{"formula": "KZn4As3", "sg": "P4/mmm, tetragonal", "xc": "DFT-LDA", "atomic volume [Å³/atom]": 20}
{"formula": "SrV10O15", "sg": "Cmce", "case": "+3% uniaxial strain along [010]", "xc": "optB88-vdW", "net magnetization [μB per atom]": 0.2}
{"formula": "BeCd3SeTe3", "sg": "Amm2, orthorhombic", "xc": "hybrid DFT (HSE06)", "calculated E_g (direct) [eV]": 1.753, "hole effective mass (harmonic mean over directions) [m0]": 0.268}
{"formula": "MgScSi6", "sg": "P4/mmm", "xc": "LAK", "DOS within ~0.2 eV of E_F [states/eV per atom]": 0.332}
{"formula": "CrIr5", "sg": "Cmmm, orthorhombic", "case": "two-up, one-down spin sequence", "xc": "DFT (r2SCAN)", "remark": "doubtful: it includes the strain energy of another functional's geometry", "ΔE relative to the FM-initialised state [meV per Cr atom]": 202.4}
{"formula": "TiRu3", "sg": "Pm-3m, cubic", "xc": "GW (G0W0 from PBEsol)", "DOS within ~0.2 eV of E_F [states/eV per atom]": 1.220, "average Fermi velocity [10⁵ m/s]": 4.151}
{"formula": "BeCdGe2As4", "sg": "I-4, tetragonal", "xc": "EV93", "effective mass of electrons [m0]": 0.23}
{"formula": "BaAl2ZrO6", "sg": "P21/c, monoclinic", "case": "at 2.5 GPa", "xc": "DFT (r2SCAN)", "calculated E_g (direct) [eV]": 4.699}
{"formula": "NaCaPbNbO6", "sg": "F-43m, cubic", "xc": "DFT (r2SCAN)", "calculated E_g (direct) [eV]": 2.489}
{"formula": "SnTe2", "sg": "P63mc, hexagonal", "case": "ε_biax = -3% in the (0001) plane", "xc": "r2SCAN-L", "calculated band-gap energy [eV]": 0.0}
{"formula": "ScHfPt4Si2", "sg": "Amm2", "xc": "DFT (PBEsol)", "formation enthalpy [eV atom⁻¹]": -1.1}
{"formula": "tetragonal scheelite BiVO4", "case": "ε_biax = +0.8% in the (001) plane", "xc": "DFT (r2SCAN)", "calculated E_g (direct) [eV]": 2.502}
{"formula": "MgScAu4Zn2", "sg": "R3m, rhombohedral", "case": "R3m configuration, 50% heteroatomic pairs", "xc": "MACE-MPA-0 (machine-learned potential)", "atomic volume [Å³/atom]": 18}
{"formula": "NbNi2Al5", "sg": "I4/mmm", "xc": "hybrid DFT (HSE06)", "bulk modulus K [GPa]": 146}
{"formula": "Cd2HgZnS4", "sg": "Pm, monoclinic", "case": "ε_biax = +1.5% in the (001) plane", "xc": "DFT (r2SCAN)", "hole effective mass (harmonic mean over directions) [m0]": 0.386, "strain energy [meV atom⁻¹]": 2.839, "mean in-plane stress σ_∥ (positive = tensile) [GPa]": 1.327}
{"formula": "LaFAt2", "sg": "R3m, rhombohedral", "xc": "rev-vdW-DF2", "shear modulus (VRH average) [GPa]": 12.86, "E_VRH [GPa]": 33.06, "stiffness matrix element C11 [GPa]": 71.09, "stiffness matrix element C12 [GPa]": 29.47, "stiffness matrix element C13 [GPa]": 8.19}
{"formula": "CrPt2Cu", "sg": "P4/mmm", "xc": "DFT (PBEsol)", "bulk modulus K [GPa]": 230}
{"formula": "Sb2Ga2S3Te3", "sg": "R3m, rhombohedral", "xc": "r2SCAN+rVV10", "a-axis lattice constant [Å]": 3.924, "c-axis length [Å]": 57.30, "ρ [g/cm3]": 5.619, "average distance from each atom to its closest neighbor [Å]": 2.738}
{"formula": "Sc2Se3", "sg": "Fddd, orthorhombic", "case": "ε_biax = -2% in the (001) plane", "xc": "SG4", "atomic volume [Å³/atom]": 22}
{"formula": "ScGaCl6", "sg": "C2, monoclinic", "xc": "TM", "threshold energy for strong absorption (10 per micrometer) [eV]": 3.750, "reflectance (589 nm) [%]": 11.43, "index of refraction at 589 nm": 2.022, "imaginary refractive index (589 nm)": 0.000, "index of refraction at 193 nm": 2.250, "imaginary refractive index (193 nm)": 1.070}
{"formula": "OsCuC5N6O", "sg": "I4mm", "xc": "LAK", "remark": "doubtful", "hole effective mass (harmonic mean over directions) [m0]": 4.037}
{"formula": "Zr2FeCo", "sg": "P4/mmm, tetragonal", "xc": "SCAN", "remark": "doubtful: it includes the strain energy of another functional's geometry", "formation enthalpy [eV atom⁻¹]": -0.3}
{"formula": "CaBeSbH", "sg": "P3m1, trigonal", "xc": "hybrid DFT (HSE06)", "calculated band-gap energy [eV]": 1.9}
{"formula": "Cs5AgO2Te", "sg": "P4/mmm, tetragonal", "xc": "DFT (r2SCAN)", "bulk modulus K [GPa]": 19}
{"formula": "C5H12Cl2N4OZn", "sg": "P-1, triclinic", "case": "at 6 GPa", "xc": "r2SCAN+D3(BJ)", "effective mass of electrons [m0]": 2.07}
{"formula": "YCuS2", "sg": "P3m1", "xc": "DFT (r2SCAN)", "formation enthalpy [eV atom⁻¹]": -1.6}
{"formula": "HfTiMoPd", "sg": "P4mm", "xc": "hybrid DFT (HSE06)", "calculated band-gap energy [eV]": 0.0}
{"formula": "MgLu2SiSe6", "sg": "R-3, rhombohedral", "xc": "SevenNet-l3i5 (machine-learned potential)", "atomic volume [Å³/atom]": 24}
{"formula": "HfWO4", "sg": "P4/nmm, tetragonal", "case": "under biaxial strain of +2% in the (001) plane, other dimensions fixed", "xc": "PET-OMat-S (machine-learned potential)", "strain energy [meV atom⁻¹]": 15.89, "mean in-plane stress σ_∥ (positive = tensile) [GPa]": 11.30}
{"formula": "Hg3CdS2Se2", "sg": "R-3m", "case": "on the lattice of Pb3CdS2Se2", "xc": "DFT (r2SCAN)", "DOS within ~0.2 eV of E_F [states/eV per atom]": 0.530}
{"formula": "CaSc2O4", "sg": "Fd-3m, cubic", "xc": "TPSS", "effective mass of electrons [m0]": 0.85}
{"formula": "Cu3Ga2", "sg": "P-3m1, trigonal", "xc": "DFT (PBEsol)", "formation enthalpy [eV atom⁻¹]": -0.1}